At the DFT-HSE06 level, a Ca2SrTe3(010) slab in Immm, orthorhombic (6.4 Å thick film) shows an IP of 5.27 eV.
According to DFT-HSE06, an Al2CuAgTe4(100) slab in I-42m, tetragonal (12.1 Å thick film) has a theoretical lowest direct band-gap energy E_dir of 1.432 eV.
At the DFT-r2SCAN level, GaAl3CoRuSc3 in P-6, hexagonal shows an average volume per atom of 16.6 Å³/atom.
At the DFT-r2SCAN level, a Ga2TiHf2(100) slab in P4/mbm, tetragonal (10.4 Å thick film) shows an electron work function of 4.01 eV.
At the DFT-HSE06 level, the (110) surface of ScPt5Zn4 in P4/mmm (6.1 Å film) (remark: doubtful: it includes the strain energy of another functional's geometry) shows a γ_surf of 1.54 J m-2.
According to HSEsol, In replacing Mn (In_Mn) in manganese selenide in P4/nmm, tetragonal (1 in every 16 substituted) has a net spin magnetization integrated over the cell of 5.5 μ_B and a largest local spin magnetic moment μ_spin of 4.323 μ_B.
According to DFT-r2SCAN, the (100) surface of Pb2FeTaO6 in I4/m (5.6 Å film) (remark: not the ground state) has an IP of 4.39 eV.
At the DFT-HSE06 level, Cd replacing Mg (Cd_Mg) (4-fold site) in beta′-Mg9Si5 (1 in every 18 substituted) shows an electronic DOS in a window of about ±0.4 eV centered on the Fermi energy of 0.046 states/eV per atom.
According to HISS, Nb substituting for Zr in Cs2ZrSe3 in Cmcm (1 in 4) has a theoretical width of the largest electronic gap close to E_F of 2.020 eV, a theoretical gap between the highest occupied and lowest unoccupied levels of 2.020 eV, a net spin magnetization integrated over the cell of 1 μ_B and a largest local spin magnetic moment μ_spin of 0.717 μ_B.
At the HSE12s level, an Ag4Pd5Pt(110) slab in P4/mmm, tetragonal (3.9 Å thick film) shows a theoretical E_g of 0.00 eV.
According to DFT (LDA), Ag replacing In (Ag_In) in blue gold (In2Au) (1 in every 16 substituted) (remark: doubtful: it includes the strain energy of another functional's geometry) has a substitution energy of 0.58 eV.
At the r2SCAN+D3(BJ) level, a nanosheet of SnGeSe4 in P2/m, monoclinic (1-layer) shows a cleaving energy of 0.31 J m-2.